amorphous InGaZnO4 of low density (5.24 g/cm³), Ga atom (bonded to 4 O at 1.80 to 1.90 Å) (the lower in coupling of 2 such), defect-free, quenched sample 5
functional: LAK on r²SCAN geometries
remark: such values missed their lab check; a learned potential made the glass
⁷¹Ga C_Q: -13.4 MHz